DFT results

Within r2SCAN+rVV10, MoCl5 adsorbed on a full inhibitor layer of (3-aminopropyl)triethoxysilane (bound by APTES + H* → SiC7H18NO2* + C2H6O; 1.4 per nm²) on amorphous SiO2 with 4.1 OH per 100 Å² of surface (1.45 nm² cell) (remark: not checked against measurements; one patch of a glass that a learned potential made; the slab has a lower form) is found to have a molecular ΔE_ads (negative for binding) of -0.66 eV.
Acetone adsorbed on bare Ru(0001) (1.01 nm² cell) was studied in RPBE//r2SCAN+rVV10 (remark: not checked against measurements), where its molecular ΔE_ads (negative for binding) equals 0.26 eV.
HfCl4 adsorbed on a full inhibitor layer of 2,2,6,6-tetramethyl-3,5-heptanedione (enol) (bound by Hthd → C11H19O2* + ½ H2; 1.3 per nm²), less one molecule per cell, on bare Cu(111) (1.48 nm² cell) was studied in optB88-vdW//r2SCAN+rVV10 (remark: not checked against measurements), where its molecular ΔE_ads (negative for binding) equals -1.18 eV.
MoCl5 adsorbed on a full inhibitor layer of (dimethylamino)trimethylsilane (bound by SiMe3(NMe2) → SiC5H14N* + ½ H2; 2.0 per nm²) on clean Co(0001) (1.47 nm² cell) was studied in r2SCAN+rVV10 (remark: not checked against measurements; the inhibitors move aside, over an unknown barrier), where its molecular ΔE_ads (negative for binding) equals -4.65 eV.